Computed values

According to r²SCAN ΔSCF on r²SCAN+rVV10 geometries, a Si atom (bonded to 4 F, and to 2 O of the surface) of intact adsorbed SiF4 on monoclinic ZrO2(-111) hydroxylated to 4.5 bridged OH groups/nm² (adsorbed at an areal density of 0.75/nm²) (remark: its lab check passed, but had no case like this; a bond of the surface opens) has a core-level Si 2p3/2 binding energy (from the vacuum level of the adsorbate-free surface, calibrated to one measured line) of 107.96 eV.
According to DFT-PBEsol, TiSi2 (P6222) (C40 structure, in shear on (11-21) along [-12-1-3], other stresses relaxed) (remark: the same calculation in r2SCAN missed its lab check) has an ideal shear strength (first peak of the true stress) of 16.7 GPa.
At the r²SCAN with a full core hole level, an O atom (neighbours In at 2.10 Å (which has 5 O), In at 2.11 Å (3 O), In at 2.29 Å (6 O); 2.41 Å from the defect) at an O vacancy (charge 0; the missing O was bonded to 4 In; nearest metals In at 1.7 Å, In at 2.4 Å, In at 2.5 Å, In at 2.8 Å and Zn at 3.7 Å) in amorphous indium-zinc oxide (2:1 In:Zn) (convolved with a 1 eV broadening function, energies calibrated on the observed peak of ZnO) (remark: not checked against measurements; a learned potential made the glass; includes a lasting rearrangement of the glass) shows a peak cross-section of the O K-edge absorption (1st of 4 peaks) of 0.34 Mb, a peak cross-section of the O K-edge absorption (2nd of 4 peaks) of 0.81 Mb, a peak cross-section of the O K-edge absorption (3rd of 4 peaks) of 0.79 Mb and a peak cross-section of the O K-edge absorption (4th of 4 peaks) of 0.36 Mb.
At the DFT (r2SCAN) level, an O atom (bonded to 3 Ga; to 2 Ga and 1 Zn without the defect; 3.03 Å from the defect) at an O vacancy (charge +2; the missing O was bonded to 2 Ga and 1 Zn; nearest metals Ga at 1.9 Å, Ga at 2.2 Å, Zn at 2.5 Å, Ga at 3.4 Å and Ga at 3.5 Å) in amorphous gallium-zinc oxide (2:1 Ga:Zn) (remark: such values missed their lab check; a learned potential made the glass) shows a quadrupole coupling C_Q of ¹⁷O of 5.03 MHz and a field-gradient asymmetry η of 0.26.